| Compound | Symmetry | System | Theory | Remark | Surface energy referenced to the bulk and molecular H2 [J/m^2] |
|---|---|---|---|---|---|
| cubic germanium | No. 206 | (1 1 0) facet, 4.9 Å layer with hydrogen surface passivation | LDA | doubtful: it includes the strain energy of another functional's geometry | 0.077 |